Simulation summary

DFT (PBE) predicts that V2O5 in I4/mmm has a DOS within ~0.2 eV of EF of 0.309 states/eV per atom. DFT (PBE) gives CoAg in P-6m2 a DOS within ~0.2 eV of EF of 1.044 states/eV per atom, an avg. Fermi velocity vF of 3.259 10⁵ m/s, a spin polarisation in the vicinity of the Fermi level of -71.05 % and a maximum atom-resolved spin moment of 1.827 μB. DFT (PBE) predicts that TiNb4C2N3 in R-3m (at 2.5 GPa) (remark: doubtful) has a DOS within ~0.2 eV of EF of 0.396 states/eV per atom. DFT (LDA) gives Ta2Mo2CN3 in #123 (at 8 gigapascals) a DOS within ~0.2 eV of EF of 0.611 states/eV per atom. AM05 gives ZnIn2 in #140 (uniaxial strain ε = +0.8% along [001]) a DOS within ~0.2 eV of EF of 0.356 states/eV per atom. PBE+D3(BJ) gives SnPt2Se6 in #164 (uniaxial strain ε = +2% along [0001]) a DOS within ~0.2 eV of EF of 0.155 states/eV per atom, an energy difference ΔE with respect to the unstrained lattice of 0.712 meV atom⁻¹ and a uniaxial stress (tension positive) of 0.542 GPa. DFT (LDA) gives CaF2-type nickel disilicide (-2.4% strain along the [001] axis, no transverse cell relaxation) a DOS within ~0.2 eV of EF of 0.289 states/eV per atom, an avg. Fermi velocity vF of 6.509 10⁵ m/s, an energy difference ΔE with respect to the unstrained lattice of 4.723 meV atom⁻¹ and a uniaxial stress (tension positive) of -5.061 GPa. r2SCAN+rVV10 gives Ti2TaNbRu4 in #123 (uniaxial strain ε = +1% along [110]) (remark: doubtful) a DOS within ~0.2 eV of EF of 0.769 states/eV per atom.